According to DFT (r2SCAN), K₃LaF₆ in P2₁/c, #14 has a total magnetic moment per atom of 0.00 Bohr magnetons per atom.
According to r2SCAN+rVV10, GdHg₇Zn₈PSe₈S₇ in Cm, #8 (remark: the magnetic order is undecided) has a total magnetic moment per atom of 0.22 Bohr magnetons per atom.
According to DFT (r2SCAN), ZnTa₃Se₆ in P6₃22, #182 has a total magnetic moment per atom of 0.00 Bohr magnetons per atom.
According to DFT (r2SCAN), CaNdRu₂Al₂B in I4mm, #107 (remark: 4f moments left out) has a total magnetic moment per atom of 0.00 Bohr magnetons per atom.